Simulation summary

| Crystal | Symmetry | System | Method | Remark | Result |
|---|---|---|---|---|---|
| interstitial H near the interface of Al2O3 on GaN(0001) | - | 5.1 Å into the GaN from interface 2, the N face, (000-1), of GaN against Al2O3, bonded to 1 N at charge +1, bonded to 3 Ga at charge -1 | TASK | one site in one model; a metastable level in HSE06; the same calculation in HSE06 missed its lab check | 0/-1 CTL relative to the GaN VBM 1.40 eV |
| ZnGaInO4 | P2/m, monoclinic | Li_Zn-V_O pair, cations ordered, O site, first shell of 3 In + 1 Zn with mean distance 2.12 Å, m_tot = 0 μB at q = +1 and 1 μB at q = 0, metastable (not lowest-energy) state at q = +1 | HSE06 hybrid DFT | one charge is never the lowest (negative U); from an extrapolated curve; such values missed their lab check | relaxation energy in charge state 0, from the equilibrium geometry of charge state +1 0.85 eV; HR factor, q = 0, starting at the q = +1 geometry 34 |
| amorphous In-Ga-O with In:Ga = 1:5 | - | O atom (bonded to 1 In and 2 Ga at 1.86 to 2.05 Å), melt-quench model no. 1, without defects | LAK on r2SCAN geometries | such values missed their lab check; a learned potential made the glass | ¹⁷O quadrupole coupling constant (C_Q) 5.21 MHz |
| a-InGaZnO (In:Ga:Zn = 1:1:2) | - | H atom (neighbours Zn at 1.80 Å (which has 3 O), In at 1.80 Å (3 O); nearest O at 2.85 and 2.96 Å) at an O vacancy holding two H (charge +2; as one H on metal and a hydroxyl; the missing O was bonded to 1 In, 1 Ga and 2 Zn; nearest metals In at 2.0 Å, Zn at 2.2 Å, Zn at 2.4 Å, Ga at 2.6 Å and Zn at 3.5 Å) | r2SCAN meta-GGA | such values missed their lab check, which had only other elements; a learned potential made the glass; includes a lasting rearrangement of the glass | ²H quadrupolar coupling constant (C_Q) 0.053 MHz; quadrupolar asymmetry 0.48 |
| amorphous In-Ga-Zn oxide (In:Ga:Zn = 1:3:2) | - | In atom (neighbours O at 2.08, 2.13 and 2.13 Å; nearest metal Ga at 3.01 Å; 1.65 Å from the defect) with the most spin in its sphere at an O vacancy (charge +1; the missing O was bonded to 2 In, 1 Ga and 1 Zn; nearest metals In at 1.7 Å, Ga at 1.8 Å, Zn at 2.6 Å, In at 2.6 Å and Ga at 3.7 Å) | r2SCAN meta-GGA | a learned potential made the glass; this form is never the stable one in HSE06 | l = 0 component of the spin population in the atom's PAW augmentation sphere 0.097 electrons; l = 1 projected spin population in the atom's PAW augmentation sphere 0.087 electrons; local d spin magnetization in the PAW sphere 0.008 electrons |
| the aqueous conversion of [Cu(C5H7O2)(OH)]⁻ (T-shaped, singlet, ligand bound by 2 carbonyl O) to [Cu(C5H7O2)(OH)]⁻ (linear, singlet, ligand bound by 1 C) | - | ligand, in any protonation state: acetylacetonate | PBE0-D3(BJ)/SMD//B3LYP-D4 with no outer waters | not checked against measurements | standard Gibbs free energy change at 25 °C -2.4 kJ mol⁻¹ |
| ionizing collision of an electron with a free XeF2 molecule producing XeF + F⁺ + 2e | - | - | ωB97M-V//ωB97X-D3(BJ) | not checked against measurements | thermodynamic energy threshold E_thr at 0 K 19.65 eV |
| beta-Si3N4 | - | point defect Os_Si, μ_tot(q = +1) = 1 μB, μ_tot(q = 0) = 0 μB | HISS | such values missed their lab check | emission linewidth at 0 K for electron capture by the +1 charge state 0.51 eV; PL FWHM (0 K, hole capture, initial charge 0) 0.50 eV |
| CoSi2 | Fm-3m | (311) surface, outer planes as cut: Co/Si/Si/Co at depths of 0.0/0.4/1.2/1.6 Å | optB88-vdW//rev-vdW-DF2 | not checked against measurements | surface energy γ (at mid-range chemical potentials) 2.3 J m-2 |
| clean GaN(0001)-2×2 with Ga adatoms | - | neutral Mg atom on Ga's site, 1.05 nm² cell | r2SCAN+rVV10 | the polar slab has an unscreened field | Bader charge of the Mg atom (in an adatom's place) 1.16 e; Bader charge of the Mg atom (in the top atomic layer (a site that bears an adatom)) 1.67 e; Bader charge of the Mg atom (in the top atomic layer (a threefold site)) 1.69 e; Bader charge of the Mg atom (in the third atomic layer) 1.69 e; Bader charge of the Mg atom (in the fifth atomic layer) 1.70 e |
| gaseous TaCl4(NC4H8) | - | name: tetrachloro(pyrrolidino)tantalum | ωB97X-D3(BJ) | - | net Hirshfeld charge on the Ta atom 0.63 e; lowest net atomic charge on Cl from Hirshfeld population analysis -0.19 e; Hirshfeld charge of the most positive chlorine atom -0.17 e; Hirshfeld charge on the pyrrolidino ligand 0.09 e |
| hexagonal wurtzite Al0.67Sc0.33N with 4.17% anion-site As doping | - | cell and ions relaxed to zero stress, single Al32Sc16N46As2 SQS cell | r2SCAN+rVV10 | - | effective coordination number of Al 3.8; average bond length of Al 1.910 Å; effective coordination number of Sc 3.9; average bond length of Sc 2.096 Å; effective coordination number of N 3.8; average bond length of N 1.949 Å |